Relaxed structures from a DFT study of the reaction O-H* + Hf(NEtMe)4 → O-Hf(NEtMe)3* + HNEtMe (first ligand exchange) on hydroxylated monoclinic HfO2(-111), with 2.3 terminal OH, 2.3 bridging OH and 2.3 H2O per nm²

They can include metastable forms, forms that only their symmetry keeps from distorting, and reference structures, such as a clean host or a free molecule. Many lattices were held, and may come from another functional. Learned potentials proposed many of the starting structures, and made any amorphous part.

A slab (12 C, 56 H, 37 Hf, 4 N and 84 O atoms), relaxed in r2SCAN+rVV10 with the first 54 atoms held:
193
Lattice="11.8704 0 0 -4.9449 11.0328 0 0 0 30" pbc="T T F"
H 5.781 0.335 6.001
H 0.175 4.016 6.002
H 6.436 7.677 6
H 2.74 1.61 6.149
H 3.403 8.965 6.148
O 3.085 2.509 6.249
H 2.27 3.106 6.204
H 9.008 5.277 6.155
O -2.521 6.178 6.25
H 8.532 6.772 6.204
O 3.746 9.864 6.249
H 2.93 10.46 6.204
O 6.57 0.337 6.549
O 7.226 7.679 6.548
O 0.964 4.016 6.55
H 7.351 2.435 6.778
H 1.745 6.111 6.779
H -3.86 9.795 6.774
O 7.866 3.129 7.224
O 2.26 6.805 7.224
O -3.345 10.486 7.223
O 10.631 0.476 7.784
O 5.026 4.154 7.785
O -0.58 7.831 7.784
O 4.208 0.469 7.934
O -1.398 4.146 7.936
O 4.867 7.824 7.936
Hf 9.511 2.274 8.338
Hf 3.906 5.952 8.338
Hf -1.699 9.63 8.337
Hf 3.778 2.548 8.42
Hf -1.828 6.225 8.42
Hf 4.438 9.903 8.42
O 8.237 0.675 8.486
O 2.632 4.353 8.487
O -2.974 8.031 8.483
Hf 6.253 0.118 8.598
O 1.75 1.951 8.561
Hf 0.649 3.796 8.598
O 8.016 5.628 8.565
Hf 6.913 7.473 8.598
O 2.41 9.307 8.561
Hf 0.501 0.396 8.9
Hf 6.766 4.074 8.9
Hf 1.161 7.751 8.899
O 5.815 2.093 9.198
O 0.21 5.771 9.199
O 6.476 9.449 9.198
O -0.583 2.231 9.48
O 5.682 5.909 9.48
O 0.077 9.586 9.479
O 8.479 3.11 9.806
O 2.873 6.789 9.806
O -2.731 10.466 9.805
O 3.736 2.84 10.458
O -1.868 6.52 10.459
O 4.398 10.198 10.459
O 6.615 0.163 10.837
O 1.009 3.84 10.837
O 7.276 7.519 10.838
O 0.205 0.289 11.021
O 6.472 3.968 11.021
O 0.865 7.645 11.021
Hf 5.461 1.995 11.356
Hf -0.143 5.673 11.358
Hf 6.122 9.35 11.358
O 4.207 0.413 11.617
Hf -0.267 2.291 11.614
O -1.398 4.091 11.616
Hf 5.999 5.971 11.617
O 4.867 7.769 11.612
Hf 0.394 9.646 11.615
O 9.641 1.684 11.806
Hf 8.508 3.485 11.81
O 4.037 5.363 11.804
Hf 2.904 7.162 11.811
O -1.569 9.04 11.804
Hf -2.702 10.838 11.81
Hf 8.391 0.098 12.038
Hf 2.784 3.778 12.036
Hf -2.819 7.455 12.039
O 1.767 1.803 12.393
O 8.034 5.483 12.396
O 2.428 9.162 12.392
O 7.231 1.936 12.574
O 1.629 5.613 12.57
O -3.978 9.291 12.575
O 4.518 2.943 12.93
O -1.088 6.617 12.935
O 5.176 10.292 12.937
O -0.264 2.613 13.63
O 6.011 6.304 13.631
O 0.401 9.964 13.631
O 8.814 3.539 13.942
O 3.218 7.226 13.943
O -2.386 10.897 13.944
O 2.421 3.661 14.175
O -3.171 7.349 14.184
O 3.09 11.024 14.183
Hf 1.472 1.702 14.522
Hf 7.738 5.38 14.527
Hf 2.135 9.05 14.522
Hf 7.582 1.96 14.791
Hf 1.987 5.633 14.797
Hf -3.621 9.32 14.795
O 0.235 0.136 14.89
O 5.594 1.401 14.854
O 6.501 3.809 14.93
O -0.013 5.082 14.865
O 0.9 7.481 14.897
O 6.259 8.772 14.887
Hf 4.472 3.238 14.959
Hf -1.136 6.893 14.97
Hf 5.124 10.576 14.973
Hf -1.284 3.496 15.091
Hf 4.987 7.176 15.103
Hf -0.617 10.85 15.093
O 4.031 5.284 15.419
O 9.614 1.622 15.49
O -1.581 8.97 15.485
O 3.214 1.625 15.642
O 9.484 5.298 15.636
O 3.881 8.981 15.632
O 0.382 2.678 16.188
O 6.695 6.387 16.157
O 1.053 10.015 16.184
H 0.893 3.422 16.574
H 7.198 7.113 16.577
H 1.565 10.736 16.601
O 7.2 1.624 16.831
O 1.65 5.27 16.817
O -3.957 9.024 16.844
H 5.942 2.537 17.145
O 5.056 3.058 17.151
H 0.358 6.219 17.17
O -0.439 6.849 17.158
H 6.611 9.975 17.198
O 5.806 10.584 17.161
H 11.114 0.445 17.255
H -0.055 7.732 17.268
H 7.971 1.684 17.405
H 2.399 5.203 17.444
H -3.157 9.013 17.38
H 4.388 2.44 17.582
H 3.941 6.947 17.663
H 6.982 4.478 17.771
H 4.072 0.051 18.03
H 1.994 1.145 18.024
H 5.319 5.866 17.965
C 4.47 6.36 18.447
H 8.334 3.583 18.45
H 8.827 5.972 18.452
C 7.512 4.278 18.708
H 5.48 0.79 18.801
H 1.752 2.635 18.939
C 4.415 0.571 18.952
C 2.251 1.661 18.963
H 2.057 6.842 19.042
N 3.691 1.831 19.084
N 3.575 5.398 19.069
C 8.129 5.585 19.202
H 4.859 7.105 19.162
H 0.889 4.685 19.349
H 7.354 6.338 19.374
Hf 4.563 3.649 19.662
N 6.612 3.621 19.651
C 2.479 6.096 19.738
H 1.814 1.089 19.795
H -0.118 9.721 19.928
H 8.684 5.449 20.135
C -0.679 10.64 20.124
C 1.368 5.173 20.202
H 8.004 2.173 20.316
H -1.722 10.363 20.295
H 2.863 6.677 20.596
C 7.338 2.955 20.719
H 0.601 5.741 20.735
H 1.753 4.406 20.882
H 4.655 0.056 21.042
H 7.967 3.644 21.305
H 6.645 2.476 21.418
H 4.833 6.25 21.359
H 2.968 1.819 21.588
H 6.329 5.341 21.624
N 4.144 3.565 21.66
C 5.407 5.683 22.099
C 3.347 2.541 22.311
C 4.596 4.526 22.657
H 2.485 2.98 22.841
H 5.676 6.372 22.904
H 3.934 1.99 23.064
H 3.718 4.927 23.193
H 5.197 4.003 23.424

A slab (9 C, 47 H, 37 Hf, 3 N and 84 O atoms), relaxed in r2SCAN+rVV10 with the first 54 atoms held:
180
Lattice="11.8704 0 0 -4.9449 11.0328 0 0 0 30" pbc="T T F"
H 5.781 0.335 6.001
H 0.175 4.016 6.002
H 6.436 7.677 6
H 2.74 1.61 6.149
H 3.403 8.965 6.148
O 3.085 2.509 6.249
H 2.27 3.106 6.204
H 9.008 5.277 6.155
H 8.532 6.772 6.205
O 3.746 9.864 6.249
H 2.931 10.46 6.204
O -2.521 6.178 6.25
O 6.57 0.337 6.549
O 7.226 7.679 6.548
O 0.965 4.016 6.55
H 7.351 2.435 6.778
H 1.745 6.111 6.779
H -3.86 9.795 6.774
O 7.866 3.129 7.224
O 2.26 6.805 7.224
O -3.345 10.486 7.223
O 10.631 0.476 7.784
O 5.025 4.154 7.785
O -0.58 7.831 7.784
O 4.208 0.469 7.934
O -1.397 4.146 7.936
O 4.867 7.824 7.936
Hf 9.511 2.274 8.338
Hf 3.906 5.952 8.338
Hf -1.699 9.63 8.337
Hf 3.778 2.548 8.42
Hf -1.828 6.225 8.42
Hf 4.438 9.903 8.42
O 8.237 0.675 8.486
O 2.632 4.353 8.487
O -2.974 8.031 8.483
Hf 6.253 0.118 8.598
O 1.75 1.951 8.561
Hf 0.649 3.796 8.598
O 8.016 5.628 8.565
Hf 6.913 7.473 8.598
O 2.41 9.307 8.561
Hf 0.501 0.396 8.899
Hf 6.766 4.074 8.9
Hf 1.161 7.751 8.899
O 5.815 2.093 9.198
O 0.21 5.771 9.199
O 6.476 9.449 9.198
O -0.583 2.231 9.48
O 5.682 5.909 9.48
O 0.077 9.586 9.479
O 8.479 3.11 9.806
O 2.873 6.789 9.806
O -2.731 10.466 9.805
O 3.739 2.85 10.462
O -1.865 6.524 10.457
O 4.4 10.205 10.456
O 6.616 0.169 10.839
O 1.015 3.841 10.842
O 7.278 7.519 10.834
O 0.204 0.293 11.021
O 6.472 3.969 11.022
O 0.865 7.644 11.021
Hf 5.453 1.999 11.362
Hf -0.139 5.672 11.355
Hf 6.124 9.35 11.353
O 4.203 0.412 11.597
Hf -0.266 2.297 11.623
O -1.4 4.092 11.598
Hf 6 5.972 11.612
O 4.865 7.769 11.595
Hf 0.393 9.651 11.614
O 9.642 1.687 11.818
Hf 8.513 3.492 11.806
O 4.042 5.36 11.817
Hf 2.904 7.16 11.808
O -1.565 9.039 11.815
Hf -2.704 10.841 11.809
Hf 8.391 0.099 12.032
Hf -2.819 7.456 12.035
Hf 2.794 3.773 12.055
O 1.766 1.808 12.394
O 8.032 5.487 12.392
O 2.427 9.164 12.381
O 7.232 1.943 12.577
O 1.63 5.61 12.578
O -3.98 9.293 12.566
O -1.094 6.598 12.934
O 5.165 10.276 12.93
O 4.512 2.909 12.954
O -0.253 2.653 13.638
O 6.016 6.327 13.624
O 0.417 10.009 13.628
O 8.827 3.553 13.943
O 3.226 7.238 13.932
O -2.376 10.898 13.934
O 2.433 3.671 14.204
O -3.174 7.365 14.176
O 3.083 11.028 14.183
Hf 1.479 1.704 14.516
Hf 7.736 5.392 14.522
Hf 2.143 9.054 14.506
O 0.232 0.14 14.843
Hf 7.585 1.984 14.753
Hf 1.991 5.65 14.794
O 0.892 7.493 14.83
Hf -3.618 9.328 14.792
O 6.495 3.818 14.879
O 0.004 5.088 14.933
O 6.266 8.775 14.899
O 5.63 1.402 14.951
Hf 4.483 3.232 15.022
Hf -1.135 6.91 14.962
Hf 5.129 10.577 14.959
Hf -1.281 3.511 15.12
Hf 4.991 7.184 15.095
Hf -0.619 10.857 15.099
O 4.017 5.319 15.444
O 9.625 1.603 15.451
O -1.577 8.983 15.475
O 3.211 1.605 15.633
O -2.387 5.331 15.602
O 3.878 8.985 15.636
O 0.39 2.63 16.195
O 6.657 6.35 16.175
O 1.031 9.953 16.196
H 0.891 3.333 16.646
H 7.171 7.043 16.63
H 1.561 10.589 16.698
O -3.946 9.085 16.842
O 7.444 1.927 16.888
O 1.675 5.442 16.858
H 8.343 1.66 17.129
O 4.992 3.193 17.137
O -0.437 6.951 17.137
O 5.824 10.64 17.143
H 11.156 0.496 17.199
H 0.383 6.35 17.173
H -0.088 7.853 17.219
H 6.621 10.018 17.193
H 2.455 5.531 17.416
H -3.152 9.077 17.387
H 10.067 3.864 17.456
H 4.212 3.404 17.667
H 4.564 5.559 17.945
H 4.952 0.764 17.988
H 9.073 6.092 18.084
H 9.545 2.462 18.42
Hf 6.606 3.14 18.518
C 9.665 3.554 18.459
N 8.387 4.18 18.695
C 8.496 5.62 18.893
H 7.498 6.062 18.913
C 4.672 0.57 19.031
C 4.601 5.589 19.04
H -0.857 10.679 19.056
H -0.213 3.273 19.238
H 4.971 6.59 19.325
H 4.022 1.391 19.352
H -0.814 4.925 19.42
H 3.567 5.522 19.428
C -1.1 3.872 19.463
N 5.463 4.54 19.534
H 1.528 10.587 19.647
H 8.991 5.872 19.843
C 5.895 0.454 19.928
N 6.746 1.629 19.883
H -1.426 3.643 20.482
H 8.421 0.657 20.751
H 8.434 2.431 20.842
C 7.789 1.551 20.888
H 5.557 0.281 20.965
C 5.617 4.594 20.985
H 6.549 4.088 21.267
H 5.736 5.643 21.305
H 4.402 2.886 21.494
H 3.506 4.415 21.5
C 4.463 3.948 21.748
H 7.366 1.497 21.905
H 4.608 4.035 22.829

A slab (9 C, 47 H, 37 Hf, 3 N and 84 O atoms), relaxed in r2SCAN+rVV10 with the first 54 atoms held:
180
Lattice="11.8704 0 0 -4.9449 11.0328 0 0 0 30" pbc="T T F"
H 5.781 0.335 6.001
H 0.175 4.016 6.002
H 6.436 7.677 6
H 2.74 1.61 6.149
H 3.403 8.965 6.148
O 3.085 2.509 6.249
H 2.27 3.106 6.204
H 9.008 5.277 6.155
H 8.532 6.772 6.205
O 3.746 9.864 6.249
H 2.931 10.46 6.204
O -2.521 6.178 6.25
O 6.57 0.337 6.549
O 7.226 7.679 6.548
O 0.965 4.016 6.55
H 7.351 2.435 6.778
H 1.745 6.111 6.779
H -3.86 9.795 6.774
O 7.866 3.129 7.224
O 2.26 6.805 7.224
O -3.345 10.486 7.223
O 10.631 0.476 7.784
O 5.025 4.154 7.785
O -0.58 7.831 7.784
O 4.208 0.469 7.934
O -1.397 4.146 7.936
O 4.867 7.824 7.936
Hf 9.511 2.274 8.338
Hf 3.906 5.952 8.338
Hf -1.699 9.63 8.337
Hf 3.778 2.548 8.42
Hf -1.828 6.225 8.42
Hf 4.438 9.903 8.42
O 8.237 0.675 8.486
O 2.632 4.353 8.487
O -2.974 8.031 8.483
Hf 6.253 0.118 8.598
O 1.75 1.951 8.561
Hf 0.649 3.796 8.598
O 8.016 5.628 8.565
Hf 6.913 7.473 8.598
O 2.41 9.307 8.561
Hf 0.501 0.396 8.899
Hf 6.766 4.074 8.9
Hf 1.161 7.751 8.899
O 5.815 2.093 9.198
O 0.21 5.771 9.199
O 6.476 9.449 9.198
O -0.583 2.231 9.48
O 5.682 5.909 9.48
O 0.077 9.586 9.479
O 8.479 3.11 9.806
O 2.873 6.789 9.806
O -2.731 10.466 9.805
O 3.737 2.846 10.463
O -1.866 6.52 10.457
O 4.398 10.201 10.456
O 6.615 0.167 10.839
O 1.013 3.841 10.842
O 7.277 7.517 10.834
O 0.204 0.293 11.021
O 6.472 3.969 11.021
O 0.865 7.643 11.021
Hf 5.453 1.999 11.362
Hf -0.139 5.672 11.355
Hf 6.124 9.349 11.352
O 4.204 0.412 11.607
Hf -0.267 2.297 11.622
O -1.4 4.093 11.605
Hf 5.999 5.97 11.615
O 4.867 7.768 11.605
Hf 0.393 9.648 11.613
O 9.641 1.687 11.814
Hf 8.513 3.492 11.806
O 4.039 5.361 11.809
Hf 2.904 7.16 11.81
O -1.568 9.039 11.807
Hf -2.704 10.84 11.808
Hf 8.391 0.097 12.031
Hf -2.82 7.454 12.035
Hf 2.793 3.774 12.054
O 1.764 1.807 12.393
O 8.03 5.485 12.397
O 2.428 9.162 12.384
O 7.232 1.943 12.576
O 1.63 5.609 12.579
O -3.981 9.293 12.565
O -1.089 6.608 12.931
O 5.168 10.283 12.927
O 4.519 2.925 12.952
O -0.259 2.646 13.639
O 6.007 6.303 13.63
O 0.409 9.983 13.628
O 8.814 3.549 13.948
O 3.222 7.234 13.936
O -2.383 10.895 13.932
O 2.431 3.664 14.2
O -3.179 7.361 14.172
O 3.082 11.021 14.18
Hf 1.473 1.701 14.515
Hf 7.731 5.388 14.533
Hf 2.139 9.052 14.513
Hf 7.582 1.974 14.752
Hf 1.99 5.643 14.796
Hf -3.622 9.322 14.789
O 0.232 0.134 14.856
O 5.621 1.396 14.898
O 0 5.085 14.916
O 0.897 7.489 14.855
O 6.259 8.769 14.879
Hf 4.479 3.224 15.02
O 6.502 3.808 14.96
Hf -1.135 6.911 14.959
Hf 5.127 10.571 14.956
Hf -1.283 3.51 15.121
Hf 4.987 7.179 15.098
Hf -0.62 10.854 15.089
O 9.63 1.598 15.443
O 4.02 5.309 15.442
O -1.584 8.979 15.473
O 3.207 1.601 15.636
O -2.384 5.336 15.589
O 3.878 8.982 15.64
O 0.392 2.635 16.191
O 6.66 6.366 16.175
O 1.022 9.983 16.196
H 0.889 3.351 16.63
H 7.169 7.072 16.618
H 1.53 10.655 16.677
O -3.965 9.047 16.837
O 7.443 1.778 16.879
O 1.664 5.385 16.851
H 8.358 1.535 17.089
O 4.946 3.072 17.143
O -0.44 6.925 17.141
O 5.821 10.626 17.146
H 11.17 0.474 17.199
H 0.369 6.313 17.178
H -0.078 7.82 17.236
H 6.608 9.99 17.193
H 2.445 5.439 17.415
H -3.176 9.031 17.389
H -1.606 4.132 17.469
H 4.135 2.898 17.635
H 4.495 5.393 17.879
H 9.693 2.519 17.968
H 9.144 6.065 18.095
C 9.76 3.565 18.293
Hf 6.62 3.106 18.443
H 2.766 10.39 18.438
N 8.443 4.112 18.509
C 8.518 5.536 18.827
H 7.52 5.977 18.807
C 4.61 5.522 18.96
H 5.005 6.542 19.131
H -0.212 3.128 19.233
H 3.609 5.496 19.425
C -1.153 3.626 19.483
N 5.506 4.513 19.48
C 2.845 10.407 19.529
H 8.702 1.316 19.602
N 6.641 1.594 19.795
H -0.923 4.658 19.756
H 8.942 5.723 19.824
H 3.758 9.868 19.797
H 1.995 9.856 19.942
C 7.839 0.807 20.053
H 5.185 0.176 20.434
H 4.659 1.865 20.412
H 10.276 3.128 20.352
C 5.512 1.211 20.616
C 5.88 4.771 20.866
H 6.36 5.764 20.945
H 8.04 0.792 21.139
H 6.644 4.039 21.16
H 5.744 1.297 21.691
H 3.988 5.495 21.675
H 4.215 3.745 21.812
C 4.725 4.711 21.863
H 5.097 4.846 22.883

A slab (9 C, 47 H, 37 Hf, 3 N and 84 O atoms), relaxed in r2SCAN+rVV10 with the first 54 atoms held:
180
Lattice="11.8704 0 0 -4.9449 11.0328 0 0 0 30" pbc="T T F"
H 5.781 0.335 6.001
H 0.175 4.016 6.002
H 6.436 7.677 6
H 2.74 1.61 6.149
H 3.403 8.965 6.148
O 3.085 2.509 6.249
H 2.27 3.106 6.204
H 9.008 5.277 6.155
H 8.532 6.772 6.205
O 3.746 9.864 6.249
H 2.931 10.46 6.204
O -2.521 6.178 6.25
O 6.57 0.337 6.549
O 7.226 7.679 6.548
O 0.965 4.016 6.55
H 7.351 2.435 6.778
H 1.745 6.111 6.779
H -3.86 9.795 6.774
O 7.866 3.129 7.224
O 2.26 6.805 7.224
O -3.345 10.486 7.223
O 10.631 0.476 7.784
O 5.025 4.154 7.785
O -0.58 7.831 7.784
O 4.208 0.469 7.934
O -1.397 4.146 7.936
O 4.867 7.824 7.936
Hf 9.511 2.274 8.338
Hf 3.906 5.952 8.338
Hf -1.699 9.63 8.337
Hf 3.778 2.548 8.42
Hf -1.828 6.225 8.42
Hf 4.438 9.903 8.42
O 8.237 0.675 8.486
O 2.632 4.353 8.487
O -2.974 8.031 8.483
Hf 6.253 0.118 8.598
O 1.75 1.951 8.561
Hf 0.649 3.796 8.598
O 8.016 5.628 8.565
Hf 6.913 7.473 8.598
O 2.41 9.307 8.561
Hf 0.501 0.396 8.899
Hf 6.766 4.074 8.9
Hf 1.161 7.751 8.899
O 5.815 2.093 9.198
O 0.21 5.771 9.199
O 6.476 9.449 9.198
O -0.583 2.231 9.48
O 5.682 5.909 9.48
O 0.077 9.586 9.479
O 8.479 3.11 9.806
O 2.873 6.789 9.806
O -2.731 10.466 9.805
O 3.74 2.855 10.462
O -1.862 6.529 10.457
O 4.401 10.208 10.456
O 6.617 0.169 10.838
O 1.016 3.842 10.841
O 7.279 7.521 10.833
O 0.205 0.294 11.022
O 6.471 3.971 11.022
O 0.865 7.646 11.023
Hf 5.453 2 11.36
Hf -0.138 5.674 11.356
Hf 6.124 9.35 11.352
O 4.202 0.41 11.586
Hf -0.266 2.299 11.62
O -1.4 4.094 11.589
Hf 6 5.974 11.614
O 4.863 7.77 11.59
Hf 0.394 9.652 11.615
O 9.644 1.69 11.822
Hf 8.513 3.497 11.805
O 4.043 5.36 11.825
Hf 2.904 7.162 11.809
O -1.562 9.039 11.822
Hf -2.702 10.841 11.808
Hf 8.392 0.1 12.031
Hf -2.818 7.454 12.036
Hf 2.793 3.773 12.055
O 1.765 1.809 12.393
O 8.033 5.492 12.391
O 2.428 9.166 12.384
O 7.232 1.945 12.571
O 1.63 5.611 12.577
O -3.978 9.292 12.567
O -1.099 6.587 12.938
O 5.166 10.278 12.929
O 4.502 2.892 12.955
O -0.244 2.671 13.633
O 6.022 6.343 13.621
O 0.426 10.034 13.629
O 8.836 3.563 13.939
O 3.228 7.243 13.934
O -2.374 10.903 13.93
O 8.031 0.002 14.184
O 2.436 3.678 14.208
O -3.171 7.362 14.182
Hf 1.483 1.708 14.515
Hf 7.738 5.399 14.524
Hf 2.142 9.062 14.509
Hf 7.585 1.995 14.742
O 0.236 0.144 14.843
O 6.484 3.832 14.819
Hf 1.994 5.658 14.794
O 0.887 7.5 14.806
Hf -3.616 9.332 14.787
O 0.01 5.096 14.948
O 6.265 8.782 14.895
O 5.642 1.411 14.983
Hf 4.487 3.241 15.022
Hf -1.136 6.911 14.97
Hf 5.131 10.581 14.958
Hf -1.276 3.515 15.113
Hf 4.993 7.19 15.095
Hf -0.617 10.866 15.1
O 9.643 1.608 15.439
O 4.025 5.323 15.453
O -1.58 8.99 15.465
O 3.211 1.605 15.628
O -2.385 5.32 15.628
O 3.876 8.991 15.64
O 0.378 2.633 16.203
O 6.666 6.372 16.173
O 1.007 9.937 16.205
H 7.18 7.089 16.592
H 0.887 3.323 16.662
O -3.951 9.062 16.835
H 1.519 10.511 16.792
O 7.522 2.067 16.858
O 1.698 5.501 16.862
H 8.449 1.867 17.058
O 4.99 3.178 17.13
O -0.421 7.003 17.131
O 5.833 10.632 17.14
H 11.171 0.484 17.203
H 0.401 6.409 17.179
H -0.078 7.91 17.18
H 6.624 10.002 17.187
H 2.493 5.592 17.398
H -3.165 9.035 17.391
H 4.249 3.513 17.652
H 9.826 3.743 17.775
H 3.217 10.259 18.264
H 5.206 5.519 18.438
H 9.632 2.102 18.46
Hf 6.441 2.728 18.617
H 7.723 6.178 18.589
C 9.558 3.172 18.695
H -2.393 5.977 18.657
H 4.173 0.917 18.933
H -0.05 10.336 18.855
H 1.944 9.243 18.97
N 8.262 3.528 19.234
C 2.769 9.922 19.205
C 8.568 6.015 19.264
C 4.908 0.255 19.41
N 6.216 0.883 19.431
H -1.51 3.379 19.417
C 4.819 5.258 19.431
H 3.721 5.392 19.407
H 3.533 9.343 19.733
N 5.224 3.917 19.802
H 8.647 6.878 19.934
C 7.253 0.073 20.052
C 8.355 4.731 20.063
H 5.206 6.012 20.139
H 8.113 0.721 20.26
H 4.543 0.044 20.429
H 7.435 4.818 20.647
H 2.94 2.613 20.67
H 9.181 4.61 20.784
H 1.952 10.74 21.031
H 2.769 4.31 21.147
C 4.825 3.566 21.157
C 3.319 3.386 21.346
H 5.329 2.632 21.432
H 5.186 4.335 21.865
H 3.093 3.084 22.372

A slab (9 C, 47 H, 37 Hf, 3 N and 84 O atoms), relaxed in r2SCAN+rVV10 with the first 54 atoms held:
180
Lattice="11.8704 0 0 -4.9449 11.0328 0 0 0 30" pbc="T T F"
H 5.781 0.335 6.001
H 0.175 4.016 6.002
H 6.436 7.677 6
H 2.74 1.61 6.149
H 3.403 8.965 6.148
O 3.085 2.509 6.249
H 2.27 3.106 6.204
H 9.008 5.277 6.155
H 8.532 6.772 6.204
O 3.746 9.864 6.249
H 2.93 10.46 6.204
O -2.521 6.178 6.25
O 6.57 0.337 6.549
O 7.226 7.679 6.548
O 0.964 4.016 6.55
H 7.351 2.435 6.778
H 1.745 6.111 6.779
H -3.86 9.795 6.774
O 7.866 3.129 7.224
O 2.26 6.805 7.224
O -3.345 10.486 7.223
O 10.631 0.476 7.784
O 5.026 4.154 7.785
O -0.58 7.831 7.784
O 4.208 0.469 7.934
O -1.398 4.146 7.936
O 4.867 7.824 7.936
Hf 9.511 2.274 8.338
Hf 3.906 5.952 8.338
Hf -1.699 9.63 8.337
Hf 3.778 2.548 8.42
Hf -1.828 6.225 8.42
Hf 4.438 9.903 8.42
O 8.237 0.675 8.486
O 2.632 4.353 8.487
O -2.974 8.031 8.483
Hf 6.253 0.118 8.598
O 1.75 1.951 8.561
Hf 0.649 3.796 8.598
O 8.016 5.628 8.565
Hf 6.913 7.473 8.598
O 2.41 9.307 8.561
Hf 0.501 0.396 8.9
Hf 6.766 4.074 8.9
Hf 1.161 7.751 8.899
O 5.815 2.093 9.198
O 0.21 5.771 9.199
O 6.476 9.449 9.198
O -0.583 2.231 9.48
O 5.682 5.909 9.48
O 0.077 9.586 9.479
O 8.479 3.11 9.806
O 2.873 6.789 9.806
O -2.731 10.466 9.805
O 3.743 2.848 10.454
O -1.871 6.524 10.451
O 4.407 10.212 10.47
O 6.627 0.163 10.847
O 1.011 3.837 10.827
O 7.274 7.538 10.843
O 0.207 0.285 11.025
O 6.469 3.975 11.026
O 0.865 7.646 11.019
Hf -0.141 5.67 11.343
Hf 5.472 1.995 11.354
Hf 6.107 9.358 11.376
O 4.201 0.418 11.588
Hf -0.267 2.291 11.608
O -1.4 4.095 11.603
Hf 5.997 5.988 11.645
O 4.858 7.763 11.578
Hf 0.397 9.65 11.6
O 9.647 1.685 11.826
Hf 8.503 3.503 11.81
O 4.048 5.356 11.834
Hf 2.912 7.155 11.813
O -1.578 9.049 11.809
Hf -2.7 10.847 11.803
Hf 2.788 3.767 12.029
Hf -2.826 7.454 12.026
Hf 8.418 0.091 12.068
O 1.768 1.806 12.387
O 8.015 5.51 12.389
O 2.439 9.152 12.384
O 7.238 1.944 12.568
O 1.626 5.602 12.556
O -3.996 9.294 12.623
O 4.51 2.921 12.93
O -1.094 6.62 12.905
O 5.192 10.225 12.995
O -0.249 2.624 13.613
O 0.424 10.015 13.595
O 6.025 6.421 13.674
O 8.803 3.589 13.92
O 3.219 7.181 13.947
O -2.395 10.914 13.932
O 8.037 0.017 14.196
O 2.424 3.659 14.171
O -3.162 7.377 14.179
Hf 1.456 1.71 14.525
Hf 2.141 9.06 14.484
Hf 7.713 5.425 14.553
Hf 7.591 1.994 14.76
O -0.004 5.104 14.803
Hf 1.976 5.632 14.755
Hf -3.582 9.341 14.765
O 0.236 0.118 14.936
O 5.604 1.42 14.851
O 6.484 3.823 14.889
Hf -1.125 6.899 14.924
O 0.905 7.495 14.86
Hf 4.462 3.208 14.963
Hf -1.289 3.535 15.05
Hf 5.116 10.638 15.116
Hf -0.596 10.88 15.059
Hf 4.93 7.127 15.238
O 9.621 1.702 15.412
O -1.519 8.986 15.385
O 4.002 5.258 15.475
O 6.365 8.776 15.475
O 3.9 8.974 15.492
O 3.21 1.614 15.617
O -2.359 5.323 15.611
O 0.37 2.715 16.159
O 6.798 6.34 16.181
O 1.05 10.031 16.165
H 0.876 3.448 16.567
H 1.571 10.766 16.554
O 7.256 1.576 16.796
O 1.553 5.296 16.8
O -3.45 9.076 16.915
H 0.324 6.265 17.136
O -0.44 6.939 17.113
H -2.516 8.908 17.1
H 5.942 2.409 17.155
O 5.103 2.983 17.151
H 0.009 7.798 17.157
O 5.116 10.833 17.194
H 10.278 0.732 17.328
H 8.044 1.46 17.337
H 2.302 5.316 17.404
H 5.394 3.851 17.459
H 2.673 7.642 17.514
Hf 6.91 7.83 17.525
H 7.855 4.86 17.737
N 4.771 7.292 17.691
H 0.674 0.725 17.788
H 3.651 9.08 17.84
H 3.918 5.363 17.922
H 5.665 5.44 17.931
C 3.551 8.019 18.063
H -2.78 10.924 18.213
C 4.769 5.946 18.305
H 5.92 10.11 18.447
C 1.309 0.422 18.624
H 9.377 5.087 18.585
C 8.292 5.247 18.659
N 7.951 6.648 18.837
H 1.682 1.334 19.099
H 3.317 7.904 19.127
N 6.528 9.608 19.148
H -1.654 8.276 19.349
H 7.92 4.647 19.508
H -1.278 6.598 19.724
C -4.394 10.642 19.658
C 4.788 5.847 19.826
C -1.863 7.46 20.048
H 4.98 8.444 20.002
H 4.771 4.789 20.105
C 8.513 7.157 20.088
H 5.7 6.287 20.237
H -0.041 0.301 20.276
H 3.92 6.316 20.297
C 5.657 9.243 20.28
H -3.695 10.148 20.345
H 7.986 8.069 20.374
H 5.069 10.106 20.619
H 8.312 6.425 20.889
H -1.511 7.764 21.039
H 6.265 8.899 21.122
